Calculated properties

formula	symmetry	case	theory	remark	result
amorphous In-Ga-Zn-O (In:Ga:Zn = 3:1:1)	-	Zn atom (neighbours O at 2.11, 2.14, 2.15, 2.23 and 2.26 Å; H at 1.80 Å; nearest metal Zn at 3.10 Å; 1.8 Å from the defect) at an O vacancy holding one H (charge -1; as H on metal; the missing O was bonded to 2 In, 1 Ga and 1 Zn; nearest metals Zn at 2.0 Å, Ga at 2.1 Å, In at 2.3 Å, In at 2.5 Å and In at 3.2 Å)	LAK on r2SCAN geometries	such values missed their lab check; a learned potential made the glass; it may ionize in a larger cell; metals trap two of the electrons, and in HSE06 such forms are almost never as stable as charge +1	quadrupole coupling C_Q of ⁶⁷Zn -8.0 MHz; field-gradient asymmetry η 0.67
monoclinic IGZO (InGaZnO₄)	#10	(Ga(Zn)–Oᵢ) defect complex, ordered cations, spin moment of 1 μB in the 0 charge state and 0 μB in the -1 charge state	HISS	one charge is never the lowest (negative U); such values missed their lab check	vertical photoionization energy (electron release from charge -1) 3.34 eV; vertical emission energy if radiative (hole capture at charge -1) 0.71 eV
bare (100)-oriented copper surface	-	F atom (in F3S, which has no bond to the surface; bonded to S; one of 3 alike) of reacted SF6 (split into F3S (with no bond to the surface) and 3 × F (on Cu)), coverage = 0.99/nm2	r2SCAN+rVV10	other products may be lower	bond length F-S 1.57 Å; height above the adsorbate-free surface's top heavy atom 3.7 Å
m-zirconium dioxide	-	(Ta(Zr)–Hᵢ) defect complex, charge -1, spin 1/2, about C1 symmetry, nucleus: O with 3 Zr at 2.09 to 2.25 Å, 1 H at 2.17 Å and 1 Ta at 2.17 Å, 2.17 Å from the atom with the most spin	HSE	-	principal ¹⁷O hyperfine value (smallest in size) -2.92 MHz; principal ¹⁷O hyperfine value (middle in size) 5.42 MHz; principal ¹⁷O hyperfine value (largest in size) 7.17 MHz; core-polarization part of the isotropic ¹⁷O hyperfine coupling 0.97 MHz
one additional Cl atom incorporated in an amorphous Ru₇₀Ta₃₀ matrix	-	in one cell, at the most stable site, with nearby atoms Ru 2.32, Ru 2.35, Ru 2.46, Ta 2.50, Ta 2.59, Ta 2.62 Å away, without zero-point energy	RPBE on rescaled r2SCAN geometries	not checked against measurements; a learned potential made the glass	solution energy at the most stable site (per atom, from Cl2 gas) 1.27 eV
α-Ga₂O₃ (R-3c) with Ce at 3.12% of the Ga positions and a dopant density of 1.3 × 10²¹ /cm³	-	without spin-orbit coupling, periodic arrangement of neutral dopant atoms, undoped bulk r2SCAN cell dimensions	LAK on r2SCAN geometries	not checked against measurements; dopant states pin the Fermi level, so the carrier count is an estimate; the valence band edge is ill-defined	mean energy of the minority-spin Ce f level in the conduction band (above the valence band edge) 6.58 eV; bottom of the minority-spin Ce f level in the conduction band (above the valence band edge) 6.39 eV; top of the minority-spin Ce f level in the conduction band (above the valence band edge) 7.26 eV; filling of the minority-spin Ce f level in the conduction band 0.0 %; share on Ce of the minority-spin Ce f level in the conduction band 87 %
In-Zn-O in the amorphous phase (In:Zn at. ratio 1:2)	-	Zn atom (bonded to 4 O; 3.41 Å from the defect) at an O vacancy holding two H (charge 0; as two H on metals; the missing O was bonded to 1 In and 3 Zn; nearest metals Zn at 1.9 Å, Zn at 2.0 Å, In at 2.1 Å, Zn at 2.7 Å and Zn at 2.9 Å)	r²SCAN	not checked against measurements; a learned potential made the glass; with the core hole its sign may differ	initial-state Zn 1s binding-energy shift (relative to its element's mean in the defect-free film) -0.33 eV; initial-state Zn 1s binding-energy shift (relative to the same atom without the defect) -0.16 eV
wurtzite AlN	P63mc	Y on Al's site next to a vacancy of Al, charge -1, spin 1, about Cs symmetry, nucleus: N with 4 Al at 1.88 to 1.89 Å, 2.89 Å from the atom with the most spin, mean of 2 alike	HSE	-	principal ¹⁴N hyperfine value (smallest in size) 0.64 MHz; principal ¹⁴N hyperfine value (middle in size) 0.65 MHz; principal ¹⁴N hyperfine value (largest in size) 3.41 MHz; core-polarization part of the isotropic ¹⁴N hyperfine coupling -0.83 MHz